Formula & Symmetry & System & Functional & Remark & Computed electronic band gap [eV] \\
\hline
CuPt-ordered GaAlAs2 & - & external pressure of 1 GPa & GW (G₀W₀@PBEsol) & - & 1.55 \\
HfNiSi & F-43m, cubic & ε_biax = -2.25% in the (001) plane, all other strains zero & GW (G₀W₀@PBE) & - & 1.27 \\
Rb3NbS4 & I-42m, tetragonal & - & DFT-PBEsol & - & 2.40 \\
TiNbO4 & I-4m2, tetragonal & +1.2% equibiaxial strain in (001) & rSCAN & - & 0.00 \\
Sc2InGa2N5 & Immm, orthorhombic & - & vdW-DF-cx & - & 1.21 \\
Hf2GeSiO8 & Cmm2 & on the lattice of Pb2GeSiO8 & optB86b-vdW & - & 1.96 \\
PbSi3C2Ge2 & Pm & at 20 GPa & DFT-PBEsol & - & 0.00 \\
Zr3GeSSe7 & - & sheet & PW91 & doubtful: so small a gap may close between the k-points & 0.07 \\